1. AsGa3N3Sb in P3m1: DFT-PBEsol volume 15.4 Å³/atom
2. GeTaTi in Fmmm: DFT-HSE06 lowest optical phonon at the zone centre (negative if imaginary) 110.9 cm⁻¹
3. InPd in Pm-3m: SCAN computed band gap 0.00 eV; vs experimental value: band gap = 0 eV (B2, a metal, no gap)
4. AcInLi2SSe3 in Cm: DFT-HSE06 mean electron effective mass 0.51 m_e